We ran PET-OMat-S (machine-learned potential) on W3NbC4 (space group P-6m2) and found that its bulk modulus is 348 GPa. We ran HSE06 on Nb$_{3}$HfCN$_{3}$ (space group P4mm) and found that its calculated band gap is 0.0 eV.